compound  case  theory  remark  result
antipolar orthorhombic (Pbca) HfO2 with Nd on 6.25% of the cation sites and compensating vacancies on 1.56% of the O sites  clamped to the polar phase's (001) plane at 0% biaxial strain, in its own lowest orientation, one quasi-random Hf30Nd2O63 cell  r2SCAN+rVV10  not checked against measurements; 4f levels left out  calculated electronic band gap (counting any defect levels) 4.6 eV
perovskite BaTiO3 with 1 K for Ba and 1 Ta for Ti in 8 formula units  one quasi-random cell, stress-free, space group Cm  HSE06 on r2SCAN+rVV10 geometries  not checked against measurements  calculated electronic band gap 3.7 eV
bilayer of GaSe-type GaInS2 (S-In-Ga-S from the bottom) on GaSe in AbbA CbbC stacking  atomic planes listed from the bottom, A/B/C for anions, layers strained to share one in-plane unit cell  rev-vdW-DF2 with spin-orbit coupling  not checked against measurements  calculated electronic band gap 1.0 eV
polar orthorhombic HfO2 (space group 29) with cation-site Lu at 6.25% and compensating O vacancies on 1.56% of the O sublattice  (001)-oriented film at -2% biaxial strain, single Hf30Lu2O63 special quasirandom structure  DFT-LDA  not checked against measurements  calculated electronic band gap (counting any defect levels) 3.3 eV
vdW bilayer of GaS with zero twist angle and AbbA BccB stacking  layers pressed together at 2 GPa, registry given from bottom to top, anions as capital letters  rev-vdW-DF2  not checked against measurements  calculated electronic band gap 1.9 eV
Zn-alloyed rock-salt CaO containing 4 Zn in place of Ca per 16 formula units  one SQS supercell relaxed to zero stress, P1 symmetry  DD-PBE0 on r2SCAN+rVV10 geometries  not checked against measurements; functionals give different space groups  calculated electronic band gap 5.3 eV
antiparallel bilayer of WGe2N4 in AbBcBbA BaAcAaB stacking  site order: bottom to top, uppercase = anion  optB86b-vdW  not checked against measurements  calculated electronic band gap 1.2 eV
polar orthorhombic (Pca21) ZrO2 with Ca on 3.12% of the cation sites and W on 3.12% of the cation sites  stress-free, one quasi-random Zr30CaWO64 cell, uniform polarization reversal through the tetragonal structure  HSE06 on r2SCAN+rVV10 geometries  -  calculated electronic band gap (at the transition state) 4.2 eV
SrZrO3 perovskite with 1 Ca on Zr sites and 1 oxygen vacancy per 8 f.u.  most stable arrangement identified, P1 cell fully relaxed at 0 GPa  DD-PBE0 on r2SCAN+rVV10 geometries  not checked against measurements  calculated electronic band gap 4.8 eV
(Sr, W) co-doped monoclinic HfO2 (P21/c) with 3.12% Sr and 3.12% W on the cation sites  σ = 0, single SQS configuration, Hf30SrWO64  hybrid DFT (HSE06)  not checked against measurements  calculated electronic band gap (counting any defect levels) 3.8 eV
parallel bilayer of GaSe-type AlS on GaS in AbbA CaaC stacking  atomic planes listed from the bottom, A/B/C for anions, layers strained to share one in-plane unit cell  rev-vdW-DF2  not checked against measurements  calculated electronic band gap 1.8 eV
w-ZnO:Ca with Ca at 25% of cation sites  biaxially strained (+1%) (0001) film, single Zn36Ca12O48 SQS, coherent polarization reversal through the layered hexagonal phase  HSE06 on r2SCAN+rVV10 geometries  -  calculated electronic band gap (at the transition state) 3.5 eV
perovskite BaZrO3 with 1 Zn for Zr and 1 O vacancy in 8 formula units  lowest arrangement found, stress-free, space group Cm  DD-PBE0 on r2SCAN+rVV10 geometries  not checked against measurements; its symmetry isn't settled  calculated electronic band gap 4.1 eV
rock-salt Zn0.67Mg0.33O with 4.17% La substitution and 2.08% compensating cation vacancies (both per cation site)  σ = 0, single SQS configuration, Zn29Mg16La2O48  HSE06 on r2SCAN+rVV10 geometries  this method missed its lab check  calculated electronic band gap (counting any defect levels) 3.5 eV
a bilayer of PtSSe (Se-Pt-S from the bottom) on GaS in AbbA BcA stacking  sites lettered from the bottom, anions in capitals, strained to a common lattice  optB86b-vdW  not checked against measurements  calculated electronic band gap 1.5 eV
wurtzite AlN with 8.33% B and 8.33% La on the cation sublattice  zero stress, single Al40B4La4N48 SQS, lowest-energy unconstrained switching path found, 48 f.u. reversed  HSE06 on r2SCAN+rVV10 geometries  -  calculated electronic band gap (at the transition state) 3.5 eV